Computed values

When initially bare GaN(10-10), after replacing 2 N by 3 O at 1.0 places per nm² (0.99 nm² cell) is calculated with r2SCAN+rVV10, the pre-modification mean Bader charge of surface Ga that becomes bonded to 2 added O is 1.60 e, the mean Bader charge of surface Ga bonded to 2 added O, after modification is 1.78 e, the mean interatomic distance, prior to modification, along the Ga–N back bonds that stay intact, for surface Ga binding 2 added O is 1.926 Å and the mean d(Ga–N) of intact back bonds, post-modification, surface Ga with 2 added O is 1.959 Å.
We ran r2SCAN+rVV10 on N-covered Nb(110) at a coverage of 19.6 N atoms/nm², starting from the clean surface (surface area of 0.92 nm² per cell) and found that its pre-modification mean Bader charge of surface Nb that becomes bonded to 3 added N is 0.00 e, its mean Bader charge of surface Nb bonded to 3 added N, after modification is 1.03 e, its dbb(Nb–Nb), mean over intact back bonds, before modification, surface Nb bonded to 3 added N is 2.832 Å and its dbb(Nb–Nb), mean over intact back bonds, after modification, surface Nb bonded to 3 added N is 3.025 Å.
When tetragonal SrTiO3(001) with a SrO top layer, originally bare, after O-to-Cl substitution of 5.0 O per nm² at 2 Cl per replaced O (surface area of 1.21 nm² per cell) is calculated with r2SCAN+rVV10 (remark: a rebuilt layer, which a real surface needn't reach), the pre-modification mean Bader charge, lifted surface Sr bonded to 5 added Cl is 1.61 e, the average Bader charge after modification on lifted surface Sr bonded to 5 added Cl is 1.64 e, the mean bond length before surface treatment for the retained back bonds to oxygen of a lifted surface strontium atom binding 5 added Cl is 2.754 Å and the final mean length of the Sr–O back bonds that survive modification, for surface Sr lifted and bonded to 5 added Cl is 2.491 Å.
We ran r2SCAN+rVV10 on Br-covered Mo(211) at a coverage of 8.3 Br atoms/nm², starting from the clean surface (surface area of 0.97 nm² per cell) (remark: r2SCAN+rVV10's magnetism here may be an artefact) and found that its pre-modification mean Bader charge of surface Mo that becomes bonded to 2 added Br is -0.16 e, its mean Bader charge of surface Mo bonded to 2 added Br, after modification is 0.28 e, its dbb(Mo–Mo), mean over intact back bonds, before modification, surface Mo bonded to 2 added Br is 2.644 Å and its dbb(Mo–Mo), mean over intact back bonds, after modification, surface Mo bonded to 2 added Br is 2.682 Å.